{"compound": "LiLa2FeO6", "space_group": "R-3, No. 148", "system": "Ra dopant on a La site, site fraction 1/8", "method": "rev-vdW-DF2+U", "remark": "not the ground state; doubtful: the moment doesn't fit the electron count, so bands are partly filled on this k-mesh", "net spin moment of the cell [μB]": 12.43, "largest spin moment on one atom [μB]": 2.982}
{"compound": "Mg6TiO8", "space_group": "Fm-3m, No. 225", "system": "Ga dopant on a Mg site, 4.17% Ga substitution", "method": "PBEsol", "remark": "doubtful: the cell isn't fully relaxed", "net spin moment of the cell [μB]": 0.499, "largest spin moment on one atom [μB]": 0.238}
{"compound": "wurtzite-stannite Cu2HgSiSe4", "system": "Te dopant on a Hg site, site fraction 1/4", "method": "LDA", "remark": "doubtful: the moment doesn't fit the electron count, so bands are partly filled on this k-mesh", "net spin moment of the cell [μB]": 0.927, "largest spin moment on one atom [μB]": 0.307}
{"compound": "AgCu2PSe4", "space_group": "I-42m", "system": "Co substituting for Cu, 1 in 8", "method": "rSCAN", "net spin moment of the cell [μB]": 2.074, "largest spin moment on one atom [μB]": 2.019}